DFT results

Formula & Symmetry & Case & Theory & Remark & Result \\
\hline
cubic BAs & - & gallium incorporated on the boron sublattice, charge state q = 0 & HSE06 (partly with r2SCAN force constants) + T-matrix and Boltzmann transport & the same calculation in r2SCAN missed its lab check & defect density required to reduce the lattice thermal conductivity by 10% at 300 K 5.1e+17 cm^-3; defect density required to reduce the lattice thermal conductivity by 50% at 300 K 5.7e+18 cm^-3 \\
CaNi2Ge2 & I4/mmm & (001) top surface, current along [100], single crystal with fully diffuse surfaces & r2SCAN + a Boltzmann size-effect model & not checked against measurements; its bulk resistivity comes from a calculation that missed its lab check & thin-film resistivity at 295 K and 5 nm thickness 26.9 μΩ cm; thin-film resistivity at 295 K and 10 nm thickness 23.4 μΩ cm; thin-film resistivity at 295 K and 20 nm thickness 21.5 μΩ cm \\
monoclinic HfO$_2$ (P21/c) & - & film constrained in plane to the (001) net of the polar phase, biaxially strained by 0%, in its own energetically favored orientation & r²SCAN & not checked against measurements & direction-averaged clamped-strain static permittivity 17.7; static κ normal to the film at fixed strain, long axis out-of-plane, 2-fold axis in-plane 14.9; mean optical dielectric constant 4.58; ε$_{min}$^S (static, smallest principal value) 14.5; intermediate principal value of the clamped static dielectric tensor 19.0; highest principal component of the static clamped-strain permittivity 19.6 \\
the reaction CH2OH* → CH2* + OH* on Al/Ni-terminated NiAl(110) & - & - & harmonic transition-state theory on RPBE//rev-vdW-DF2 & - & log10(k$_f$/s⁻¹) at 200 °C 8.6; log10(k$_f$/s⁻¹) at 300 °C 9.4; log10(k$_f$/s⁻¹) at 400 °C 10.1; log₁₀(k_−1/s⁻¹), reverse step, per site with θ = 1 for each reacting adsorbate, T = 300 °C 4.9 \\
the reaction Ir(MeCp)(chd)* → Ir(cyclo[CH2CHCHCHCHCH])(MeCp)* + H* on Ir(211) & - & chd: 1,3-cyclohexadiene & optB88-vdW//rev-vdW-DF2 & this method puts whole depositions too far uphill; a pose with a barely broken bond is lower & energy change of the surface reaction, each species adsorbed on its own -1.18 eV \\
Si-N hydrolysis step in acidic wet etching of SiCN (modeled by the Si(NH$_2$)$_3$-N(CH$_3$)SiH$_3$ cluster) with aqueous H$_3$O⁺ & - & associative alternative to the lowest reaction path identified, at 1 M etchant with 3 more explicit waters & ωB97M-V/C-PCM//B3LYP-D4 & this method missed its lab check; ωB97M-V's Si-N barriers are far below those from measured etch rates & ΔG‡(25 °C, largest rise from reactants or any earlier minimum) 80.6 kJ mol⁻¹ \\
Zr$_2$CuSi$_4$ & #63 & r2SCAN-relaxed structure, c < a < b & HSE06 + Boltzmann transport with a constant relaxation time & the same calculation in r2SCAN missed its lab check on Hall coefficients for a constant mean free path; a component's sign depends on the scattering that is assumed; so anisotropic that a polycrystal's value can lie far from the mean & ordinary R$_H$ (B ∥ a, B → 0, 295 K) 8.21 ×10⁻¹⁰ m³/C; weak-field ordinary Hall coefficient at 295 K with the magnetic field along the b axis -0.338 ×10⁻¹⁰ m³/C; ordinary part of the weak-field Hall coefficient at 295 K for H//c (R$_H$ < 0 if electron-like) 11.0 ×10⁻¹⁰ m³/C; directional mean of the ordinary Hall coefficient for ω$_{cτ}$ ≪ 1 at 295 K (R$_H$ < 0 for electrons) 6.30 ×10⁻¹⁰ m³/C \\
phosphosilicate glass with one P to eight Si (modelled as Si32P4O74) & - & one CO molecule, at one cell's bottleneck, in a ring of 8 Si and 8 O atoms, centred 1.76 Å from the nearest atom of the undisturbed glass, closest contact C to O 2.41 Å & r2SCAN on r2SCAN+rVV10 geometries & not checked against measurements; the glass is a bond-switching model & overall permeation barrier along the optimal minimum-energy path (MEP) through the glass, referenced to the isolated gas species 1.34 eV; overall diffusion barrier along the optimal minimum-energy path (MEP) through the glass, referenced to the lowest-energy site 1.40 eV \\